compound; symmetry; system; theory; result
LaNiBi₂ intermetallic; P4/nmm, #129; lattice parameters set to LaNiSb₂ values; rMS-RPBEl; mean density of states in a window of roughly ±0.2 eV centred on EF 0.646 states/eV per atom
lead vanadium oxide Pb₂VO₄; I4/mmm, #139; -; optB88-vdW; "mean density of states in a window of roughly ±0.2 eV centred on EF 0.326 states/eV per atom; spin polarization around the Fermi energy 89.04 %; highest spin moment of any atom 0.906 μ_B"
Si₇C; Pm, #6; at p = 10 GPa; DFT-LDA; mean density of states in a window of roughly ±0.2 eV centred on EF 0.107 states/eV per atom
NbW₈ intermetallic; I4/mmm, #139; (001) biaxial strain, ε∥ = +3%, ε⊥ = 0; OFR2; mean density of states in a window of roughly ±0.2 eV centred on EF 0.409 states/eV per atom
AuCuSO; R3m, #160; lattice parameters set to LaCuSO values; DFT (PBEsol); "mean density of states in a window of roughly ±0.2 eV centred on EF 0.639 states/eV per atom; mean Fermi speed 2.956 10⁵ m/s"
AgAuNiIn intermetallic; P3m1, #156; -; DFT (PBEsol); "mean density of states in a window of roughly ±0.2 eV centred on EF 0.547 states/eV per atom; mean Fermi speed 5.440 10⁵ m/s; isotropic shear modulus μ (Hill approximation) 28.90 GPa; isotropic Young's modulus in the Voigt–Reuss–Hill (VRH) scheme 80.49 GPa; elastic stiffness coefficient c11 141.4 GPa; elastic stiffness coefficient c12 106.3 GPa"
FeCo₈ intermetallic; I4/mmm, #139; +1.6% uniaxial strain parallel to [100]; DFT (PBEsol); "mean density of states in a window of roughly ±0.2 eV centred on EF 1.056 states/eV per atom; spin polarization around the Fermi energy -69.70 %; highest spin moment of any atom 2.557 μ_B; energy difference ΔE with respect to the unstrained lattice 2.199 meV atom⁻¹; uniaxial tensile stress (negative in compression) 4.182 GPa"
zirconium titanium tungsten nitride Zr₂TiWN₄; C2/m, #12; (100)-plane biaxial strain: -0.5%; DFT (PBEsol); "mean density of states in a window of roughly ±0.2 eV centred on EF 0.345 states/eV per atom; energy difference ΔE with respect to the unstrained lattice 0.790 meV atom⁻¹; mean biaxial stress (tension positive) -2.197 GPa"
zirconium palladium selenide Zr₆PdSe₂; P-62m, #189; -; HSEsol; mean density of states in a window of roughly ±0.2 eV centred on EF 0.380 states/eV per atom
In₃Sn₄ intermetallic; C2/m, #12; -; OFR2; mean density of states in a window of roughly ±0.2 eV centred on EF 0.521 states/eV per atom
tetragonal triuranium silicide; -; (100)-plane biaxial strain: +1.2%; GAM; mean density of states in a window of roughly ±0.2 eV centred on EF 2.574 states/eV per atom
Ti₂MnIr₂PdSn₂; P-4m2, #115; -; mBEEF; mean density of states in a window of roughly ±0.2 eV centred on EF 0.604 states/eV per atom
hafnium zirconium nitride HfZr₂N; Immm, #71; (001) biaxial strain, ε∥ = +1.5%, ε⊥ = 0; TM; "mean density of states in a window of roughly ±0.2 eV centred on EF 0.526 states/eV per atom; mean Fermi speed 3.757 10⁵ m/s"
FePt₂Ni intermetallic; P4/mmm, #123; +1% uniaxial strain parallel to [100]; DFT (PBEsol); "mean density of states in a window of roughly ±0.2 eV centred on EF 0.917 states/eV per atom; spin polarization around the Fermi energy -55.06 %; highest spin moment of any atom 3.116 μ_B; energy difference ΔE with respect to the unstrained lattice 0.839 meV atom⁻¹; uniaxial tensile stress (negative in compression) 2.097 GPa"
LaIrSbO6; P312; -; DFT (PBEsol); "mean density of states in a window of roughly ±0.2 eV centred on EF 0.547 states/eV per atom; spin polarization around the Fermi energy -76.77 %; highest spin moment of any atom 0.619 μ_B"
MnCo₇ intermetallic; Fm-3m, #225; -; DFT (PBEsol); "mean density of states in a window of roughly ±0.2 eV centred on EF 1.456 states/eV per atom; spin polarization around the Fermi energy -18.52 %; highest spin moment of any atom 1.876 μ_B"